Simulation summary

* AgCd2GaSe2S2 (Cm), (11-1) surface: r2SCAN+rVV10 surface energy 0.37 J/m²
* LiYGeSe4 (Pnma), (011) surface: r2SCAN+rVV10 (remark: may be polar) surface energy 0.54 J/m²